Calculated properties

- ScAlN₂ (Cm, No. 8), point defect Si_Al (site 1 of 2), 1 out of 9: LDA (remark: doubtful: it includes the strain energy of another functional's geometry) substitution energy 0.65 eV
- B20 RhGe (P213), Sn substituting for Ge, 1 in 16: r2SCAN substitution energy 0.25 eV
- AuInTe₂ (R3m, No. 160), point defect Sb_Te (next to 3 Au and 1 In), 1 out of 14: LDA (remark: doubtful: it includes the strain energy of another functional's geometry) substitution energy 0.28 eV
- Cd₃SeTe₂ (P3m1, No. 156), point defect I_Se (site 1 of 2), 1 out of 6: PBEsol substitution energy 0.60 eV
- CoNi₃Si₈ (Cmmm, No. 65), point defect Ag_Ni (site 1 of 2), 1 out of 6: PBE substitution energy 3.42 eV
- InGaZnO₄ (indium gallium zinc oxide) (R3m, No. 160), point defect Sb_Zn, 1 out of 4: PET-OMat-S (machine-learned potential) substitution energy 2.53 eV
- BiSbTe₂ (P3m1, No. 156), point defect Pb_Sb (site 3 of 3), 1 out of 9: MACE-MPA-0+D3(BJ) (machine-learned potential) substitution energy 0.22 eV
- Li₅NbO₅ (C2/m, No. 12), point defect Zn_Li (site 2 of 3), 1 out of 15: PBEsol substitution energy 3.19 eV
- Ge3Si5 (R3m), P substituting for Si (site 2 of 5), 1 in 20: PBEsol substitution energy 0.32 eV
- Hf₃TiO₈ (Fmm2, No. 42), point defect La_Hf (4-fold site), 1 out of 6: PET-OMat-S+D3(BJ) (machine-learned potential) substitution energy 2.77 eV
- Hg3Zn3Se3Te2S (P31m), B substituting for Zn, 1 in 9: PBE (remark: doubtful) substitution energy 2.93 eV
- HfZrO₄ (hafnium zirconate) (I4̄m2, No. 119), point defect Sc_Hf, 1 out of 5: r2SCAN (remark: doubtful: it includes the strain energy of another functional's geometry) substitution energy 3.33 eV
- ScInGa₂O₆ (R3, No. 146), point defect Al_Ga (site 1 of 2), 1 out of 8: PET-OMat-S (machine-learned potential) substitution energy -2.87 eV
- InAl₄Sb₅ (Cm, No. 8), point defect Ge_Sb (site 2 of 5), 1 out of 15: r2SCAN (remark: doubtful) substitution energy 0.99 eV
- TaSi₅C₆ (P3m1, No. 156), point defect Al_Si (site 4 of 5), 1 out of 20: SevenNet-l3i5 (machine-learned potential) substitution energy 0.73 eV
- Al₃InGa₂P₃As₃ (Cm, No. 8), point defect Sn_P (site 1 of 2), 1 out of 9: LDA (remark: doubtful: it includes the strain energy of another functional's geometry) substitution energy 2.08 eV
- NaZnAs (P4/nmm), Pb substituting for Zn, 1 in 8: LDA (remark: doubtful: it includes the strain energy of another functional's geometry) substitution energy 1.98 eV
- Ti2NbN3 (P-3m1), O substituting for N (next to 6 Ti), 1 in 12: PBE substitution energy -1.60 eV
- MgZn₇O₈ (Amm2, No. 38), point defect Ag_Zn (site 3 of 4), 1 out of 14: r2SCAN+D3(BJ)-ATM (remark: doubtful: it includes the strain energy of another functional's geometry) substitution energy 4.23 eV
- AlB₃P₂Sb₂ (Cmm2, No. 35), point defect Si_P, 1 out of 8: LDA (remark: doubtful: it includes the strain energy of another functional's geometry) substitution energy 0.71 eV
- La₂Sb (I4/mmm, No. 139), point defect Pb_Sb, 1 out of 10: PBEsol substitution energy 1.31 eV
- ScSbO₄ (I4̄, No. 82), point defect Lu_Sc, 1 out of 8: r2SCAN substitution energy 0.02 eV
- Hf₂Ta₂NbC₅ (C2/m, No. 12), point defect S_C (next to 1 Hf, 2 Nb and 3 Ta), 1 out of 15: rev-vdW-DF2 (remark: doubtful: it includes the strain energy of another functional's geometry) substitution energy 0.53 eV
- Sb4STe5 (P1), Br substituting for Te (site 3 of 5), 1 in 15: LDA (remark: doubtful) substitution energy -0.57 eV
- WMo₃S₃Se₅ (P3m1, No. 156), point defect As_S (site 3 of 3), 1 out of 9: PBE+D3(BJ) substitution energy 1.70 eV
- cubic Ag2O (Pn-3m), H substituting for O, 1 in 8: PBE+D3 (remark: doubtful: it includes the strain energy of another functional's geometry) substitution energy 0.93 eV
- RuCuAl4 (R-3m), Sn substituting for Al (10-fold site), 1 in 16: PBEsol substitution energy 0.42 eV
- AgCuS (copper silver sulfide) (Pnma, No. 62), point defect Mg_Cu, 1 out of 8: PET-OMat-S (machine-learned potential) substitution energy -1.02 eV
- Cd3S2Se (P3m1), Al substituting for Cd (site 5 of 6), 1 in 18: SevenNet-l3i5+D3(BJ) (machine-learned potential) substitution energy -0.88 eV
- MgBeZn₄Se₆ (P3m1, No. 156), point defect In_Zn (site 1 of 4), 1 out of 12: PET-OMat-S (machine-learned potential) substitution energy 1.10 eV
- SnPtS2Se2 (Pm), I substituting for Se (next to 1 Pt and 2 Sn), 1 in 8: PET-MAD-S 1.6 (machine-learned potential) (remark: doubtful: it includes the strain energy of another functional's geometry) substitution energy 0.20 eV
- Sn₇Si (P4̄3m, No. 215), point defect Sb_Si, 1 out of 4: PBEsol+D3(BJ) (remark: doubtful: it includes the strain energy of another functional's geometry) substitution energy -0.01 eV